Relaxed structures from a DFT study of these cases:
- N on O's site with added H near the interface of amorphous SiO2 on amorphous InGaZnO4
- N on O's site near the interface of amorphous SiO2 on amorphous InGaZnO4

They can include metastable forms and reference structures, such as a clean host or a free molecule. Learned potentials proposed many of the starting structures, and made any amorphous part.

A periodic cell (Ga20In20NO149Si35Zn20, charge +3), relaxed in HSE06:
245
Lattice="11 0 0 0 11 0 0 0 26.3236" pbc="T T T"
O 9.899 0.383 0.083
N 5.314 7.18 0.131
O 7.699 9.669 0.167
O 7.286 1.598 0.429
Ga 6.39 0.048 0.628
O 1.344 7.581 0.596
O 2.517 2.64 0.805
Zn 0.091 5.959 0.827
O 4.085 7.75 0.779
O 2.85 10.645 0.983
O 8.921 6.082 1.098
O 6.256 6.935 1.107
O 9.955 8.917 1.115
Zn 9.342 1.44 1.524
In 8.135 7.933 1.637
In 7.256 4.729 1.824
Ga 0.673 8.644 2.106
In 1.932 1.096 2.189
Zn 2.582 4.089 2.187
O 0.729 4.822 2.248
O 8.724 3.308 2.323
Zn 4.101 9.481 2.337
O 5.748 10.657 2.263
O 3.91 5.34 2.715
O 0.075 1.986 2.75
O 5.861 3.034 2.978
Ga 10.426 3.697 2.973
O 2.403 8.504 2.982
O 0.677 10.374 2.978
O 8.664 0.628 3.139
O 10.729 7.456 3.181
O 2.853 2.57 3.542
O 7.844 8.604 3.522
O 3.393 10.963 3.547
Zn 7.221 10.397 3.61
O 6.786 5.525 3.688
Zn 3.42 6.969 3.651
Zn 7.636 2.268 3.804
Ga 5.148 4.562 3.788
In 4.842 1.37 3.868
Zn 0.506 5.952 4.175
Ga 2.035 9.938 4.247
In 10.393 0.6 4.369
O 4.838 8.173 4.357
O 10.094 4.645 4.493
Zn 6.541 7.412 4.671
O 6.571 0.737 4.814
In 9.581 8.166 4.758
O 2.18 6.236 5.038
Ga 2.397 2.191 5.312
O 1.4 0.631 5.357
In 8.25 4.953 5.442
O 4.536 4.621 5.504
O 9.515 2.003 5.623
O 7.013 3.302 5.63
O 8.158 6.979 5.646
O 10.321 9.873 5.55
O 2.336 9.104 5.844
O 4.144 1.827 5.878
Zn 4.482 8.817 6.148
O 10.871 7.118 6.174
Ga 2.901 5.01 6.332
O 1.697 3.531 6.357
In 7.682 1.375 6.569
Ga 1.601 7.561 6.571
Ga 5.425 3.552 6.79
Zn 10.285 3.141 7.015
O 5.948 7.828 7.071
O 7.825 10.399 7.107
In 1.52 10.582 7.284
O 9.184 4.948 7.382
Zn 9.691 9.918 7.416
O 2.718 6.425 7.5
Ga 4.346 0.89 7.57
O 4.255 10.082 7.564
Ga 9.864 6.684 7.674
O 5.921 1.865 7.785
O 6.348 4.874 7.815
O 3.796 3.898 7.897
Ga 7.226 8.85 7.857
O 2.562 1.205 8.055
O 8.634 2.476 8.18
O 8.966 8.194 8.223
O 10.809 0.151 8.343
O 1.354 8.714 8.286
Ga 2.184 2.98 8.377
Zn 5.604 6.574 8.509
O 0.37 3.274 8.711
Ga 7.784 4.062 8.671
O 0.177 6.233 8.924
Zn 9.641 1.294 9.424
In 2.164 6.93 9.468
O 4.199 7.571 9.561
O 6.667 9.18 9.597
O 4.69 0.628 9.728
Zn 4.654 4.083 9.73
Ga 10.67 4.666 9.698
In 4.551 9.546 9.696
Ga 6.286 1.49 9.781
O 6.495 3.325 10.001
O 8.846 4.751 10.06
Zn 0.777 9.501 10.075
O 2.941 2.927 10.18
O 7.875 0.736 10.278
O 6.288 6.221 10.483
O 3.452 5.484 10.586
In 8.242 9.668 10.827
O 2.671 10.038 10.777
O 10.242 10.368 10.899
In 2.962 1.043 10.996
O 1.317 7.893 11.177
O 0.492 4.882 11.335
Ga 7.893 5.837 11.267
Ga 4.722 6.705 11.334
O 9.785 2.288 11.398
Zn 2.33 4.197 11.503
O 8.993 7.23 11.692
O 5.96 1.734 11.929
In 7.812 2.639 11.883
Ga 10.616 0.745 12.124
O 1.247 1.55 12.116
O 4.697 8.463 12.078
In 0.108 6.806 12.441
Zn 10.673 3.711 12.627
O 7.526 4.575 12.582
O 7.533 9.536 12.747
In 2.667 8.844 12.784
O 3.65 1.06 12.993
O 4.565 5.698 13.049
Si 5.215 1.362 13.328
O 2.469 4.104 13.436
O 2.175 6.785 13.437
Zn 8.526 7.982 13.475
Ga 5.734 9.122 13.541
O 9.888 10.902 13.6
O 10.251 5.38 13.687
O 10.409 8.29 13.821
O 1.349 10.072 13.795
O 5.91 0.008 13.882
Si 3.126 5.554 13.884
Zn 7.881 0.116 14.041
O 8.296 2.057 13.996
In 6.004 4.409 13.983
In 2.021 2.024 14.055
O 10.899 2.583 14.141
O 5.276 2.596 14.33
Si 10.863 9.762 14.305
O 6.768 7.729 14.372
O 4.066 9.107 14.541
Si 9.517 2.516 14.998
Si 9.845 5.414 15.257
O 3.561 5.507 15.431
O 8.768 6.616 15.501
O 9.17 3.982 15.59
O 6.454 5.354 15.638
Si 7.143 6.771 15.661
O 10.471 9.952 15.877
O 2.211 1.942 16.005
Si 4.053 9.581 16.107
O 9.784 1.516 16.225
O 0.16 5.655 16.151
O 5.38 10.474 16.316
O 7.949 10.768 16.294
O 2.765 10.43 16.553
Si 9.55 10.996 16.695
O 4.534 3.591 16.968
Si 3.757 4.989 16.957
O 6.729 7.512 17.016
O 4.216 8.319 17.083
Si 6.566 0.093 17.166
Si 2.501 0.915 17.185
O 6.334 1.673 17.397
O 2.269 4.833 17.572
Si 0.796 5.486 17.618
Si 5.325 7.42 17.83
O 4.635 5.974 17.89
Si 5.002 2.425 17.967
O 3.802 1.348 18.069
O 1.255 0.851 18.209
O 0.896 6.958 18.283
O 9.824 10.872 18.266
O 10.838 4.54 18.506
O 6.698 10.363 18.578
Si 10.937 0.72 19.107
O 5.797 7.952 19.286
O 10.256 2.147 19.446
O 5.359 3.054 19.422
O 2.889 8.195 19.572
Si 1.509 7.36 19.709
Si 10.58 3.671 19.823
Si 6.145 9.459 19.772
O 4.727 9.969 20.383
O 1.829 6.019 20.546
O 0.488 8.323 20.515
O 0.29 10.966 20.48
Si 4.828 3.799 20.735
O 9.397 4.387 20.702
O 5.163 5.386 20.777
Si 3.588 8.927 20.843
O 0.791 3.654 20.877
O 3.238 3.722 20.851
O 7.247 9.549 20.934
Si 1.989 4.615 21.306
Si 0.84 9.702 21.297
O 2.43 9.763 21.598
O 4.172 7.741 21.797
Si 5.098 6.442 21.985
O 6.478 0.773 22.141
O 5.429 3.138 22.082
O 6.632 6.926 22.134
Si 9.104 4.056 22.238
O 8.026 2.893 22.271
Si 7.114 10.313 22.351
O 9.116 7.949 22.608
Si 6.613 2.26 22.683
O 0.124 9.672 22.739
O 2.085 4.983 22.895
O 8.616 10.518 22.947
Si 7.952 6.926 22.989
O 10.373 3.631 23.143
O 8.544 5.381 23.075
Si 9.667 9.343 23.27
O 6.226 9.447 23.344
O 4.588 5.697 23.362
Si 3.193 5.214 24.053
O 6.601 2.287 24.315
O 7.601 7.137 24.583
Si 10.547 3.462 24.73
O 3.266 3.793 24.873
O 9.754 9.153 24.872
O 2.964 1.031 25.074
O 0.866 2.642 25.083
O 2.77 6.416 25.087
In 6.056 8.619 25.092
O 9.122 2.81 25.245
O 2.902 9.138 25.228
In 8.554 5.556 25.429
Si 2.439 2.533 25.507
O 10.545 4.944 25.463
Si 7.525 2.656 25.565
O 5.047 10.507 25.797
Si 3.392 10.626 25.795
O 7.138 4.167 26.116
Si 2.733 7.712 26.051
Si 9.414 9.903 26.252

A periodic cell (Ga20HIn20NO149Si35Zn20, charge +2), relaxed in r2SCAN:
246
Lattice="11 0 0 0 11 0 0 0 26.3236" pbc="T T T"
O 7.661 9.935 0.149
Si 9.366 10.061 0.084
O 3.994 7.02 0.214
O 9.782 0.546 0.352
O 6.852 1.938 0.364
O 1.331 7.569 0.461
Zn 8.922 2.167 0.612
O 4.754 3.686 0.639
Zn 0.44 5.715 0.552
Ga 6.353 0.239 0.744
O 2.164 2.506 0.713
O 9.497 6.02 0.85
O 2.389 10.491 0.811
N 5.154 7.756 0.891
O 10.059 9.073 1.185
In 5.567 5.623 1.286
Zn 2.813 3.851 2.012
In 9.004 7.488 2.033
Ga 0.873 8.665 1.998
In 1.956 0.965 2.217
O 8.979 3.252 2.182
O 0.92 4.738 2.208
O 6.041 10.677 2.418
Zn 4.566 9.124 2.47
O 4.006 5.225 2.729
Ga 10.617 3.552 2.904
O 2.55 8.311 2.859
O 0.765 10.235 3.104
O 0.388 1.942 3.233
O 5.902 2.638 3.175
O 6.641 5.51 3.179
O 10.823 7.436 3.188
O 3.56 10.73 3.312
O 3.076 2.434 3.464
Zn 7.793 2.481 3.459
O 8.044 8.501 3.467
Ga 5.313 4.27 3.737
Zn 3.526 6.868 3.757
Zn 7.432 10.277 3.772
In 5.034 0.979 4.048
Zn 0.687 5.833 4.012
O 8.54 0.811 4.186
O 5.008 8.109 4.223
Ga 2.249 9.758 4.166
Zn 6.657 7.18 4.324
In 10.632 0.566 4.618
O 10.314 4.429 4.562
O 2.313 6.048 5.013
In 9.721 8.069 4.954
Ga 2.574 2.105 5.221
O 6.248 10.73 5.29
O 1.73 0.465 5.394
O 8.198 6.754 5.388
O 7.263 3.086 5.488
O 4.794 4.557 5.467
In 8.38 4.788 5.574
O 2.549 8.907 5.723
O 10.338 9.81 5.701
O 4.287 1.789 5.907
Zn 5.126 9.145 5.995
O 0.058 6.918 6.154
In 7.93 1.136 6.333
O 10.088 1.801 6.294
O 1.895 3.468 6.318
Ga 3.171 4.918 6.339
Zn 10.905 3.571 6.395
Ga 1.817 7.426 6.531
Ga 5.643 3.448 6.76
O 6.215 7.906 7.102
O 9.519 4.757 7.345
In 2.063 10.387 7.282
O 2.961 6.322 7.479
O 4.266 10.062 7.546
O 6.182 1.772 7.58
O 6.696 4.833 7.6
Zn 10.044 9.787 7.638
O 8.166 10.517 7.636
Ga 4.556 0.878 7.684
Ga 10.158 6.509 7.748
O 4.043 3.849 7.899
Ga 7.496 8.831 7.984
O 9.2 8.028 8.085
O 2.786 1.199 8.193
O 1.501 8.52 8.183
Zn 10.365 1.574 8.342
Zn 5.755 6.567 8.446
O 0.35 10.928 8.423
O 8.527 2.2 8.469
Ga 2.418 2.964 8.45
Ga 7.977 3.982 8.679
O 0.568 3.161 8.759
O 0.446 6.017 8.939
Ga 6.888 1.412 9.396
In 2.332 6.934 9.45
O 4.369 7.596 9.535
O 5.093 0.658 9.656
O 6.903 9.039 9.725
Ga 10.803 4.505 9.798
In 4.809 9.565 9.804
O 6.634 3.255 9.921
Zn 4.849 4.051 9.895
O 8.976 4.922 9.938
Zn 0.932 9.635 10.002
O 3.138 3 10.241
O 6.31 6.072 10.424
O 3.529 5.507 10.611
O 2.862 10.104 10.733
O 10.335 10.386 10.835
O 7.701 0.711 10.893
In 3.147 1.102 10.988
In 8.396 9.67 11.011
O 1.397 8.007 11.099
Ga 7.957 5.859 11.244
Ga 4.808 6.711 11.347
O 9.787 2.585 11.405
O 0.572 4.936 11.412
Zn 2.401 4.229 11.566
O 8.986 7.318 11.684
Ga 10.587 0.948 11.823
In 7.739 2.655 11.839
O 1.288 1.636 11.966
O 4.791 8.508 12.042
O 5.7 2.545 12.35
In 0.164 6.918 12.371
O 7.633 4.648 12.597
Zn 10.546 3.872 12.686
In 2.71 8.945 12.739
O 7.621 9.494 12.927
O 3.609 1.122 13.06
O 4.606 5.74 13.097
O 9.933 0.095 13.394
O 2.213 6.879 13.381
Si 5.114 1.554 13.532
O 2.502 4.176 13.492
Ga 5.773 9.213 13.535
O 5.944 0.154 13.62
Zn 8.539 7.892 13.596
O 10.23 5.551 13.678
O 10.435 8.429 13.697
O 1.387 10.211 13.747
Zn 7.918 0.232 13.829
In 5.982 4.228 13.924
Si 3.144 5.644 13.902
In 1.911 2.046 13.998
O 8.227 2.145 14.041
Si 10.851 9.932 14.132
O 10.867 2.711 14.171
O 6.607 7.738 14.393
O 4.076 9.245 14.504
O 5.124 2.53 14.794
Si 9.475 2.602 15.005
Si 9.761 5.517 15.224
O 8.643 6.703 15.426
O 3.431 5.709 15.493
O 9.115 4.082 15.574
O 6.378 5.297 15.572
Si 6.983 6.748 15.63
O 10.384 10.088 15.7
O 2.125 2.092 15.976
Si 4.043 9.752 16.059
O 9.736 1.612 16.249
O 0.035 5.797 16.161
O 5.37 10.668 16.22
O 7.902 10.836 16.389
O 2.739 10.584 16.498
Si 9.512 0.063 16.64
Si 3.585 5.159 17.008
O 6.63 7.441 17.046
Si 2.474 1.07 17.138
O 4.404 3.793 17.054
O 4.216 8.543 17.11
Si 6.513 0.259 17.164
O 6.324 1.848 17.384
O 2.089 4.965 17.626
Si 0.602 5.591 17.643
Si 4.97 2.583 17.926
Si 5.235 7.547 17.86
O 3.797 1.469 18.017
O 4.418 6.169 17.976
O 1.26 1.002 18.212
O 9.897 10.836 18.186
O 0.672 7.073 18.309
O 10.586 4.668 18.514
O 6.477 10.572 18.634
Si 10.901 0.802 19.027
O 10.063 2.169 19.285
O 5.709 8.127 19.321
O 5.364 3.173 19.404
O 2.7 8.159 19.685
Si 10.328 3.679 19.759
Si 1.236 7.447 19.754
Si 5.899 9.663 19.808
O 3.083 3.994 20.414
O 4.429 10.074 20.39
O 0.255 0.131 20.453
O 0.242 8.48 20.507
Si 4.669 3.928 20.628
O 1.417 6.11 20.634
O 0.617 3.614 20.718
O 9.1 4.237 20.706
O 5.124 5.487 20.832
Si 3.376 8.965 20.906
Si 1.783 4.621 21.113
O 6.869 9.847 21.11
Si 0.627 9.835 21.312
O 2.207 9.735 21.715
O 4.16 7.888 21.901
O 4.976 3.149 22.018
Si 4.996 6.481 22.082
Si 8.843 4.031 22.281
O 6.5 6.982 22.396
O 7.556 3.11 22.537
Si 6.812 10.503 22.572
O 6.106 0.921 22.712
O 1.976 4.74 22.712
O 10.805 9.91 22.691
O 8.916 8.067 22.802
Si 6.111 2.523 22.959
O 10.173 3.472 22.987
H 5.227 8.943 23.047
O 8.534 5.45 23.135
Si 7.854 6.946 23.231
O 8.269 10.565 23.235
O 4.383 5.68 23.37
Si 9.466 9.476 23.418
O 5.92 9.427 23.548
Si 2.94 5.125 23.933
O 5.783 2.857 24.503
Si 10.615 3.447 24.55
O 2.354 6.417 24.745
O 0.8 2.386 24.766
O 3.014 3.78 24.846
O 7.539 7.1 24.833
O 3.018 0.981 25.034
O 9.753 9.365 24.991
O 10.934 4.951 25.125
O 3.034 9.067 25.132
O 9.194 3.159 25.312
Si 2.291 2.414 25.418
In 8.7 5.248 25.488
In 6.211 8.638 25.574
Si 2.626 7.62 25.79
Si 3.308 10.57 25.827
O 4.961 10.52 26.048
Si 6.003 3.227 26.067
O 6.879 4.627 26.201

A periodic cell (Ga20HIn20NO149Si35Zn20, charge +2), relaxed in r2SCAN:
246
Lattice="11 0 0 0 11 0 0 0 26.3236" pbc="T T T"
O 4.075 7.059 0.076
Si 9.333 10.098 0.075
O 4.622 10.474 0.074
O 7.628 9.911 0.217
O 6.758 1.914 0.342
O 9.707 0.579 0.416
H 4.743 9.508 0.39
Zn 0.417 5.688 0.544
O 1.371 7.489 0.489
Zn 8.847 2.205 0.617
O 4.694 3.712 0.599
O 2.129 2.499 0.715
N 5.198 7.899 0.714
Ga 6.362 0.215 0.78
O 1.962 10.45 0.774
O 9.486 5.983 0.892
O 10.102 9.085 1.108
In 5.494 5.664 1.209
Ga 0.928 8.789 1.9
Zn 2.765 3.868 2.012
In 9.068 7.523 2.016
In 1.857 1.008 2.238
O 8.916 3.274 2.191
O 0.884 4.731 2.215
O 6.025 10.681 2.455
Zn 4.58 9.183 2.622
O 3.956 5.276 2.679
O 2.596 8.401 2.816
Ga 10.55 3.589 2.921
O 6.574 5.579 3.079
O 5.867 2.684 3.168
O 10.867 7.498 3.175
O 0.718 10.261 3.151
O 0.31 1.974 3.255
O 3.499 10.82 3.26
O 8.069 8.544 3.433
O 3.016 2.481 3.47
Zn 7.758 2.518 3.502
Ga 5.281 4.333 3.693
Zn 3.478 6.902 3.732
Zn 7.423 10.291 3.827
In 5.003 1.027 4.048
Zn 0.664 5.862 3.992
O 8.503 0.841 4.236
Zn 6.679 7.208 4.249
O 5.001 8.1 4.239
Ga 2.221 9.819 4.174
O 10.275 4.477 4.572
In 10.604 0.591 4.652
In 9.741 8.099 4.932
O 2.294 6.081 4.998
Ga 2.558 2.146 5.236
O 8.197 6.787 5.336
O 6.177 10.735 5.281
O 1.726 0.496 5.402
O 4.792 4.599 5.441
O 7.256 3.117 5.484
In 8.343 4.837 5.655
O 2.552 8.939 5.707
O 10.315 9.836 5.728
O 4.283 1.839 5.906
Zn 5.12 9.146 6.023
O 0.053 6.957 6.162
O 10.097 1.843 6.314
O 1.889 3.514 6.322
Ga 3.171 4.958 6.326
In 7.943 1.189 6.373
Zn 10.902 3.621 6.384
Ga 1.813 7.462 6.527
Ga 5.624 3.464 6.74
O 6.224 7.918 7.117
In 2.059 10.412 7.295
O 9.54 4.795 7.371
O 2.964 6.36 7.464
O 6.176 1.797 7.581
O 6.72 4.839 7.58
O 4.254 10.076 7.558
O 8.147 10.541 7.642
Ga 4.56 0.888 7.691
Zn 10.033 9.818 7.665
Ga 10.174 6.552 7.765
O 4.048 3.89 7.89
Ga 7.495 8.852 8.003
O 9.199 8.055 8.108
O 2.79 1.233 8.172
O 1.503 8.543 8.183
Zn 10.383 1.609 8.362
O 0.351 10.953 8.436
O 8.528 2.215 8.467
Ga 2.43 2.994 8.455
Zn 5.769 6.586 8.463
Ga 7.97 3.991 8.707
O 0.583 3.187 8.769
O 0.457 6.048 8.953
Ga 6.884 1.42 9.406
In 2.348 6.952 9.45
O 4.38 7.606 9.54
O 5.094 0.668 9.654
O 6.908 9.049 9.745
Ga 10.813 4.53 9.799
In 4.817 9.574 9.831
O 6.635 3.262 9.929
Zn 4.859 4.063 9.907
O 8.984 4.923 9.954
Zn 0.943 9.641 10.021
O 3.155 3.006 10.241
O 6.32 6.072 10.425
O 3.537 5.514 10.609
O 2.872 10.114 10.737
O 10.343 10.384 10.844
O 7.704 0.708 10.888
In 3.152 1.112 11.004
In 8.404 9.671 11.04
O 1.419 8.009 11.109
Ga 7.964 5.854 11.265
O 9.794 2.569 11.414
O 0.589 4.933 11.413
Ga 4.818 6.709 11.357
Zn 2.417 4.232 11.575
O 8.993 7.316 11.689
Ga 10.602 0.94 11.845
In 7.753 2.63 11.871
O 1.299 1.642 11.977
O 4.807 8.508 12.046
O 5.709 2.521 12.352
In 0.186 6.908 12.378
O 7.628 4.632 12.601
Zn 10.574 3.851 12.685
In 2.731 8.938 12.763
O 7.644 9.49 12.96
O 3.62 1.102 13.069
O 4.618 5.728 13.093
O 9.945 0.081 13.407
O 2.231 6.868 13.393
Si 5.126 1.534 13.541
O 2.518 4.167 13.5
O 5.957 0.139 13.638
Zn 8.562 7.877 13.609
Ga 5.795 9.193 13.553
O 10.233 5.531 13.661
O 10.46 8.417 13.695
O 1.403 10.208 13.747
Zn 7.928 0.21 13.914
In 5.986 4.215 13.937
Si 3.163 5.634 13.914
In 1.931 2.033 14.021
O 8.245 2.127 14.06
Si 10.869 9.92 14.139
O 10.885 2.692 14.174
O 6.627 7.696 14.378
O 4.106 9.213 14.517
O 5.129 2.518 14.797
Si 9.499 2.582 15.021
Si 9.788 5.497 15.215
O 8.672 6.685 15.421
O 3.477 5.69 15.498
O 9.143 4.065 15.58
O 6.412 5.27 15.583
Si 7.012 6.724 15.63
O 10.406 10.062 15.704
O 2.129 2.052 15.998
O 0.082 5.777 16.122
Si 4.08 9.709 16.081
O 5.411 10.616 16.245
O 9.765 1.583 16.257
O 7.928 10.817 16.398
O 2.774 10.546 16.492
Si 9.54 0.034 16.657
Si 3.625 5.145 17.021
O 6.67 7.434 17.036
Si 2.502 1.022 17.149
O 4.408 3.756 17.058
O 4.245 8.492 17.119
Si 6.54 0.218 17.204
O 6.341 1.811 17.395
O 2.123 5.002 17.628
Si 0.619 5.584 17.621
Si 4.988 2.553 17.936
Si 5.287 7.519 17.877
O 3.821 1.433 18.022
O 4.492 6.126 17.985
O 1.299 0.918 18.226
O 9.929 10.781 18.195
O 0.607 7.061 18.294
O 10.62 4.611 18.452
O 6.522 10.533 18.671
Si 10.937 0.744 19.04
O 10.109 2.12 19.239
O 5.771 8.086 19.328
O 5.379 3.152 19.407
O 2.649 8.137 19.63
Si 10.38 3.627 19.703
Si 1.182 7.45 19.736
Si 5.922 9.623 19.85
O 4.412 10.005 20.32
O 3.147 4.165 20.368
O 0.276 0.123 20.489
O 0.21 8.496 20.498
Si 4.716 3.943 20.629
O 9.135 4.159 20.629
O 1.312 6.114 20.63
O 0.684 3.575 20.652
O 5.328 5.431 20.893
Si 3.386 8.888 20.865
Si 1.79 4.647 21.068
O 6.82 9.792 21.181
Si 0.668 9.815 21.328
O 2.242 9.677 21.699
O 4.095 7.734 21.785
O 4.902 3.105 22.006
Si 5.041 6.464 22.097
Si 8.842 4.009 22.199
O 7.496 3.192 22.497
O 6.498 7.021 22.526
Si 6.823 10.484 22.649
O 6.131 0.935 22.666
O 1.962 4.712 22.675
O 8.935 8.139 22.745
O 10.916 9.882 22.75
Si 6.085 2.514 22.917
O 10.138 3.402 22.95
O 8.644 5.474 22.957
O 8.396 10.707 23.021
Si 7.962 6.935 23.141
Si 9.478 9.562 23.345
O 4.387 5.63 23.363
O 6.094 9.584 23.771
Si 2.941 5.074 23.886
O 5.752 2.856 24.474
Si 10.553 3.404 24.514
O 2.335 6.342 24.734
O 0.73 2.344 24.781
O 2.97 3.726 24.809
O 7.781 6.991 24.788
O 9.634 9.453 24.949
O 2.913 0.938 25.069
O 10.887 4.898 25.121
O 2.867 9.051 25.144
O 9.125 3.124 25.278
Si 2.22 2.408 25.416
In 6.461 8.485 25.372
In 8.701 5.207 25.51
Si 2.604 7.553 25.751
Si 2.976 10.528 25.853
Si 5.942 3.232 26.03
O 6.839 4.623 26.189

A periodic cell (Ga20HIn20NO149Si35Zn20, charge +2), relaxed in r2SCAN:
246
Lattice="11 0 0 0 11 0 0 0 26.3236" pbc="T T T"
O 4.046 7.018 0.198
Si 9.3 10.024 0.19
O 7.583 9.902 0.305
O 6.781 1.948 0.385
O 1.381 7.56 0.449
Zn 0.472 5.755 0.456
O 9.694 0.502 0.559
Zn 8.87 2.157 0.57
O 4.706 3.75 0.63
O 2.162 2.476 0.652
Ga 6.255 0.258 0.75
O 2.11 10.414 0.773
O 9.562 5.99 0.936
N 5.205 7.778 0.877
O 10.049 8.993 1.228
In 5.605 5.666 1.285
Ga 0.97 8.854 1.816
Zn 2.95 3.85 1.866
H 7.358 9.056 1.91
O 8.986 3.359 2.081
O 1.026 4.762 2.104
In 1.916 1.018 2.169
In 9.199 7.33 2.333
Zn 4.559 9.211 2.391
O 6.02 10.778 2.475
O 4.043 5.299 2.735
Ga 10.644 3.639 2.751
O 2.638 8.434 2.814
O 7.638 8.671 2.766
O 0.718 10.299 3.1
O 0.373 2.033 3.154
O 5.871 2.723 3.181
O 6.685 5.522 3.236
O 0.095 7.524 3.204
O 3.524 10.821 3.285
O 3.062 2.499 3.378
Zn 7.766 2.679 3.363
Zn 3.545 6.947 3.71
Ga 5.3 4.336 3.784
Zn 0.918 5.813 3.834
Zn 7.538 10.406 3.768
In 5.035 1.033 4.035
O 8.524 1.026 4.074
Zn 6.673 7.304 4.09
Ga 2.234 9.837 4.127
O 5.024 8.19 4.214
O 10.396 4.562 4.411
In 10.595 0.681 4.521
O 8.588 7.034 4.553
O 2.369 6.175 5.044
In 10.38 8.257 5.035
Ga 2.536 2.197 5.128
O 1.657 0.571 5.331
In 8.478 5.081 5.274
O 6.382 10.846 5.277
O 7.334 3.376 5.427
O 4.784 4.659 5.5
O 1.595 8.956 5.588
O 9.693 10.049 5.575
O 4.236 1.879 5.825
Zn 5.354 9.202 5.908
In 7.948 1.304 6.221
O 10.103 1.926 6.201
O 1.848 3.56 6.213
Zn 10.87 3.728 6.243
O 0.1 6.841 6.324
Ga 3.149 4.947 6.362
Ga 1.844 7.443 6.627
Ga 5.663 3.565 6.756
O 4.036 10.157 6.898
O 6.316 7.954 7.095
O 9.395 4.904 7.197
In 1.977 10.483 7.213
O 6.186 1.871 7.409
Ga 4.593 0.818 7.505
O 3.028 6.374 7.515
Zn 9.845 10.011 7.565
O 6.593 4.922 7.723
O 7.953 10.714 7.846
O 3.998 3.881 7.905
Ga 10.094 6.553 7.854
O 9.213 8.162 8.013
Ga 7.482 8.902 8.101
O 2.857 1.174 8.234
Zn 10.446 1.718 8.221
O 8.584 2.252 8.348
O 1.644 8.598 8.271
O 0.267 10.981 8.316
Zn 5.714 6.596 8.444
Ga 2.493 2.935 8.518
Ga 7.939 3.987 8.634
O 0.646 3.213 8.78
O 0.422 6.089 9.021
Ga 7.089 1.158 9.152
O 5.325 0.349 9.265
In 2.392 6.944 9.505
O 4.436 7.612 9.577
O 6.679 3.086 9.839
Ga 10.832 4.523 9.824
Zn 4.948 3.991 9.921
O 8.991 4.94 9.861
O 7.008 8.851 9.874
Zn 0.953 9.555 9.966
In 4.968 9.508 10.137
O 3.223 2.949 10.307
O 6.29 5.928 10.499
O 3.518 5.488 10.636
O 7.737 0.576 10.812
O 2.971 10.088 10.842
O 10.417 10.343 10.823
In 3.021 1.084 11.086
In 8.501 9.576 11.131
O 1.445 7.992 11.157
Ga 7.976 5.792 11.255
O 9.739 2.53 11.37
Ga 4.829 6.61 11.426
O 0.565 4.878 11.463
Zn 2.413 4.199 11.606
In 7.668 2.509 11.721
O 8.997 7.257 11.722
Ga 10.565 0.922 11.822
O 1.238 1.663 12.008
O 4.842 8.431 12.112
O 5.66 2.475 12.322
In 0.218 6.862 12.421
O 7.72 4.506 12.56
Zn 10.387 3.842 12.674
In 2.721 8.908 12.829
O 7.656 9.447 13.031
O 3.557 1.121 13.135
O 4.651 5.651 13.139
O 9.916 0.046 13.371
O 2.268 6.824 13.415
Si 5.093 1.51 13.539
O 2.521 4.137 13.535
O 5.911 0.097 13.571
Ga 5.799 9.154 13.627
O 10.215 5.523 13.697
Zn 8.569 7.819 13.664
O 10.462 8.396 13.696
O 1.384 10.2 13.767
Zn 7.89 0.194 13.938
In 6.1 4.137 13.948
Si 3.193 5.585 13.957
In 1.868 2.069 14.072
O 8.195 2.099 14.064
Si 10.847 9.909 14.138
O 10.82 2.689 14.158
O 6.611 7.658 14.435
O 4.087 9.185 14.553
O 5.185 2.479 14.801
Si 9.446 2.561 15.022
Si 9.775 5.468 15.253
O 3.473 5.672 15.541
O 8.665 6.665 15.465
O 9.093 4.045 15.584
O 6.422 5.224 15.597
Si 7.002 6.684 15.682
O 10.364 10.06 15.696
O 2.075 2.03 16.046
Si 4.06 9.7 16.117
O 0.07 5.723 16.155
O 5.389 10.62 16.228
O 9.74 1.575 16.26
O 7.899 10.809 16.401
O 2.748 10.527 16.531
Si 9.511 0.029 16.667
O 4.394 3.736 17.089
Si 3.608 5.125 17.066
O 6.659 7.377 17.092
Si 6.511 0.205 17.215
Si 2.462 1.001 17.196
O 4.261 8.492 17.154
O 6.315 1.796 17.418
O 2.104 4.974 17.665
Si 0.6 5.56 17.664
Si 5.276 7.502 17.93
O 3.795 1.412 18.046
Si 4.964 2.531 17.973
O 4.463 6.118 18.025
O 9.895 10.788 18.205
O 1.267 0.899 18.282
O 0.59 7.051 18.303
O 10.591 4.6 18.494
O 6.48 10.502 18.666
Si 10.891 0.737 19.087
O 10.071 2.12 19.294
O 5.357 3.113 19.444
O 5.76 8.077 19.375
O 2.618 8.169 19.627
Si 1.17 7.445 19.745
Si 10.334 3.635 19.762
Si 5.907 9.622 19.887
O 3.107 4.064 20.401
O 4.399 10 20.362
O 0.2 0.085 20.527
O 0.183 8.457 20.532
O 1.349 6.094 20.603
O 0.638 3.58 20.705
Si 4.681 3.896 20.667
O 9.097 4.209 20.675
O 5.252 5.404 20.889
Si 3.35 8.891 20.886
Si 1.775 4.628 21.093
O 6.831 9.847 21.189
Si 0.616 9.783 21.371
O 2.201 9.676 21.714
O 4.042 7.713 21.786
O 4.889 3.073 22.047
Si 5.009 6.455 22.089
Si 8.794 4.049 22.25
O 6.477 7.01 22.45
O 7.479 3.17 22.502
O 1.956 4.748 22.695
Si 6.815 10.463 22.696
O 6.12 0.915 22.778
O 10.877 9.83 22.798
O 8.895 8.107 22.867
Si 6.08 2.504 22.967
O 10.113 3.447 22.957
O 8.547 5.475 23.081
O 8.377 10.68 23.111
Si 7.85 6.955 23.246
O 4.393 5.627 23.376
Si 9.453 9.529 23.445
O 6.085 9.471 23.727
Si 2.955 5.063 23.903
O 5.769 2.903 24.514
Si 10.547 3.449 24.513
O 0.717 2.375 24.757
O 2.995 3.684 24.774
O 2.373 6.313 24.795
O 7.575 7.019 24.871
O 2.883 0.889 25.012
O 9.643 9.441 25.047
O 10.881 4.954 25.086
O 2.995 9.025 25.127
O 9.137 3.173 25.301
Si 2.225 2.359 25.353
In 6.212 8.606 25.497
In 8.703 5.284 25.551
Si 2.663 7.565 25.767
Si 3.164 10.511 25.846
Si 5.967 3.252 26.072
O 6.888 4.612 26.282
O 4.752 10.529 26.287
